First-principles data

NiPt3Fe4 (No. 47), with the lattice vectors of Fe4Co3Ni by DFT-PBEsol → density of states within about 0.2 eV of the Fermi level 1.374 states/eV per atom, spin polarisation near the Fermi level -50.72 %, largest spin moment on one atom 2.451 μB, magnetocrystalline anisotropy (positive for an easy axis) 0.176 meV/atom, magnetocrystalline anisotropy per volume (positive for an easy axis) 2.567 MJ/m³, orbital moment of the most magnetic element 0.040 μB
GaIn4Au3Ba2 (No. 115), biaxial ε∥ = -1.5%, (100) plane by DFT-r2SCAN → density of states within about 0.2 eV of the Fermi level 0.497 states/eV per atom, mean in-plane stress, positive in tension -1.608 GPa
CoTa4Ti5 (No. 123) by TM → density of states within about 0.2 eV of the Fermi level 1.511 states/eV per atom
K2PdNiH6 (P-3m1) by DFT-r2SCAN → density of states within about 0.2 eV of the Fermi level 0.056 states/eV per atom, shear modulus (Hill average) 15.42 GPa, Young's modulus (Hill average) 39.58 GPa, elastic constant C11 42.50 GPa, elastic constant C12 14.02 GPa, elastic constant C13 6.96 GPa
ZnWV (No. 156), biaxial ε∥ = -1%, (11-20) plane by BEEF-vdW → density of states within about 0.2 eV of the Fermi level 0.775 states/eV per atom, mean Fermi velocity 2.953 10⁵ m/s, energy relative to the unstrained cell 3.435 meV/atom, mean in-plane stress, positive in tension -3.868 GPa
NbCo4Ti5 (P4/mmm) by DFT-r2SCAN → density of states within about 0.2 eV of the Fermi level 0.677 states/eV per atom, spin polarisation near the Fermi level 33.46 %, largest spin moment on one atom 1.370 μB
V2HfC2 (No. 166) by BEEF-vdW → density of states within about 0.2 eV of the Fermi level 0.455 states/eV per atom
MoKCsBr6 (No. 216) by DFT-PBEsol → density of states within about 0.2 eV of the Fermi level 0.598 states/eV per atom, spin polarisation near the Fermi level 100 %, shear modulus (Hill average) 6.09 GPa, Young's modulus (Hill average) 15.87 GPa, elastic constant C11 18.25 GPa, elastic constant C12 11.06 GPa
Al3PtTi2 (No. 65), under +3% shear between [100] and [010] by DFT-r2SCAN → density of states within about 0.2 eV of the Fermi level 0.614 states/eV per atom, energy relative to the unstrained cell 4.401 meV/atom, shear stress 3.070 GPa
cubic Laves phase Rh2Ca by r2SCAN+rVV10 → density of states within about 0.2 eV of the Fermi level 1.014 states/eV per atom
GaAu2Mn (No. 225), with the lattice vectors of MnRh2Ga by AM05 → density of states within about 0.2 eV of the Fermi level 0.330 states/eV per atom, mean Fermi velocity 8.527 10⁵ m/s, spin polarisation near the Fermi level -10.73 %, largest spin moment on one atom 3.409 μB
Ag2Au6Mn (No. 12), biaxial ε∥ = +2.4%, (100) plane by MGGAC → density of states within about 0.2 eV of the Fermi level 0.285 states/eV per atom, spin polarisation near the Fermi level -0.36 %, largest spin moment on one atom 4.310 μB
U2NiCdSn2 (P-6m2) by DFT-HSE06 → density of states within about 0.2 eV of the Fermi level 0.578 states/eV per atom, spin polarisation near the Fermi level 20.06 %, largest spin moment on one atom 2.136 μB
Au2Ba (No. 191) by WC → density of states within about 0.2 eV of the Fermi level 0.314 states/eV per atom, mean Fermi velocity 7.056 10⁵ m/s
Al6CuNi3 (No. 156), under +2.25% shear between [1-100] and [0001] by r2SCAN+rVV10 → density of states within about 0.2 eV of the Fermi level 0.223 states/eV per atom
VB2 (R-3m) by optB88-vdW → density of states within about 0.2 eV of the Fermi level 0.197 states/eV per atom